{"formula": "RuPtZnAl", "sg": "F-43m", "case": "neutral Al vacancy, 32-atom cell, from the pure elements", "xc": "SevenNet-0 (machine-learned potential)", "defect formation energy [eV]": 3.24}